Simulation summary

## amorphous HfO₂ surface with an OH density of 6.7 nm⁻², reaction O-H* + Hf(NMe2)4 → O-Hf(NMe2)3* + HNMe2 (Hf(NMe2)4 = tetrakis(dimethylamido)hafnium) at a full inhibitor layer of 1,2-ethanedithiol (bound by ethanedithiol + OH* → C2H5S2* + H2O; 3.3 per nm²), in-plane cell area 1.19 nm², pressure of the gas 10 Pa
transition-state theory on ωB97M-V//r2SCAN+rVV10 results
remark: not checked against measurements; from a constrained structure, not a true saddle; one patch of a glass that a learned potential made; with estimated vibrations
log10 of the first-order rate constant for reaction of the adsorbed species, in s⁻¹, at 250 °C: -5.1

## pristine Ru(0001), reaction [C6H17N2Si]* + HfCpCl3 → Cl* + [C6H17N2Si]Hf(C5H5)Cl2* (HfCpCl3 = trichloro(cyclopentadienyl)hafnium) at a full inhibitor layer of bis(dimethylamino)dimethylsilane (bound by SiMe2(NMe2)2 → SiC6H17N2* + ½ H2; 1.9 per nm²), in-plane cell area 1.57 nm², pressure of the gas 10 Pa
transition-state theory on r2SCAN+rVV10 results
remark: not checked against measurements; from a constrained structure, not a true saddle; with estimated vibrations
log10 of the first-order rate constant for reaction of the adsorbed species, in s⁻¹, at 250 °C: 0.4

## SiOCH model surface of methylated a-SiO₂ (2.8 Si-CH₃/nm², 1.4 OH/nm²), reaction O-[C3H9Si]* + AlHMe2 → O-AlHMe* + [C3H9Si]Me (AlHMe2 = hydridodimethylaluminium) at a full inhibitor layer of (dimethylamino)trimethylsilane (bound by SiMe3(NMe2) + H* → SiC3H9* + C2H7N; 0.7 per nm²), in-plane cell area 1.45 nm², pressure of the gas 10 Pa
transition-state theory on rev-vdW-DF2//r2SCAN+rVV10 results
remark: not checked against measurements; one patch of a glass that a learned potential made; the slab may have a lower form; with estimated vibrations
log10 of the first-order rate constant for reaction of the adsorbed species, in s⁻¹, at 250 °C: -1.4